First-principles data

rutile vanadium dioxide, +3% uniaxial strain along [100], other dimensions held
functional: DFT (PBEsol)
net magnetic moment μ: 0.33 Bohr magnetons per atom

B2 HgMn
functional: revPBE
net magnetic moment μ: 0.00 Bohr magnetons per atom

K$_3$CrF$_6$ in Fm-3m, No. 225
functional: DFT (r2SCAN)
net magnetic moment μ: 0.30 Bohr magnetons per atom

Mn3B2HfO8 in Pmc21
functional: DFT (r2SCAN)
net magnetic moment μ: 0.36 Bohr magnetons per atom

Mn$_2$Co$_2$N in Cmmm, No. 65, +4.5% shear strain between [010] and [100]
functional: hybrid DFT (HSE06)
net magnetic moment μ: 1.80 Bohr magnetons per atom

ordered NbW$_{0.5}$Mo$_{0.5}$O$_4$ in C2/m, No. 12, +2.4% biaxial strain in the (100) plane, other dimensions held
functional: RPBE
net magnetic moment μ: 0.09 Bohr magnetons per atom

VSnSe$_4$ in P-3m1, No. 164, +1.5% uniaxial strain along [11-20]
functional: DFT (r2SCAN)
net magnetic moment μ: 0.19 Bohr magnetons per atom

ordered Cd$_{0.5}$Zn$_{0.5}$MnTe$_2$ in Cm, No. 8, -2% biaxial strain in the (001) plane
functional: DFT (PBEsol)
net magnetic moment μ: 1.25 Bohr magnetons per atom

RbCrSn3O8 in Cm
functional: DFT (r2SCAN)
net magnetic moment μ: 0.23 Bohr magnetons per atom

SrV$_2$Bi$_2$O$_7$ in R32, No. 155
functional: DFT (r2SCAN)
net magnetic moment μ: 0.00 Bohr magnetons per atom

HfZrVTe$_6$ in P3m1, No. 156, +4.5% uniaxial strain along [1-100], other dimensions held
functional: DFT (LDA)
net magnetic moment μ: 0.13 Bohr magnetons per atom

MnAu in Pm-3m, on the lattice of MnPd
functional: PW91
net magnetic moment μ: 0.00 Bohr magnetons per atom